First-principles data

monoclinic Sc₅InAlN₇ in Cm, -0.8% biaxial strain in the (001) plane by DFT-PBEsol => hole conductivity effective mass (directional harmonic mean) 0.543 m0, strain-induced change in total energy 2.220 meV atom⁻¹, half-trace of the in-plane stress tensor (compression negative) -3.853 GPa
MgZn7O8 in P3m1, -1% biaxial strain in the (0001) plane by DFT-PBEsol => hole conductivity effective mass (directional harmonic mean) 0.568 m0, strain-induced change in total energy 1.739 meV atom⁻¹, half-trace of the in-plane stress tensor (compression negative) -2.185 GPa